Calculated properties

Crystal	Space group	System	Functional	Offset ΔQ of the potential energy curve minima for charge states 0 and -1 [amu^½ Å]	ΔR_max between charge states 0 and -1 [Å]
α-Al2O3	R-3c	Ru dopant on an Al site, net spin 1 μB at charge 0 and 0 μB at charge -1	r2SCAN	1.03	0.07
wurtzite GaN	P63mc	Sr dopant on a Ga site, net spin 1 μB at charge 0 and 0 μB at charge -1	r2SCAN	2.10	0.15